With PET-MAD-S 1.6 (machine-learned potential), we obtain for Ag2CuAlSe4 (I-4) a stiffness matrix element C44 of 10.29 GPa, a Voigt-Reuss-Hill Poisson ratio ν_VRH of 0.434, a vL (polycrystal) of 3.523 km/s, a transverse elastic wave velocity in the polycrystal of 1.200 km/s and a Debye temperature from elastic wave velocities of 141.2 K. With SevenNet-0 (machine-learned potential), we obtain for BaBiSbO6 (P312) (on the lattice of BaBiAsO6) a stiffness matrix element C44 of 38.09 GPa, a Voigt-Reuss-Hill Poisson ratio ν_VRH of 0.357, a vL (polycrystal) of 4.810 km/s, a transverse elastic wave velocity in the polycrystal of 2.266 km/s and a Debye temperature from elastic wave velocities of 300.5 K. Calculations on B3NP2 (P3m1) with PET-OMat-S (machine-learned potential) yield a stiffness matrix element C44 of 153.5 GPa, a Voigt-Reuss-Hill Poisson ratio ν_VRH of 0.191, a Vickers hardness predicted by an empirical model of 21.96 GPa, a vL (polycrystal) of 11.17 km/s, a transverse elastic wave velocity in the polycrystal of 6.904 km/s and a Debye temperature from elastic wave velocities of 1058 K. Calculations on Pt3Si (Pm-3m) with DFT-HSE06 yield a stiffness matrix element C44 of 77.43 GPa, a Voigt-Reuss-Hill Poisson ratio ν_VRH of 0.380, a vL (polycrystal) of 4.448 km/s, a transverse elastic wave velocity in the polycrystal of 1.954 km/s and a Debye temperature from elastic wave velocities of 269.4 K.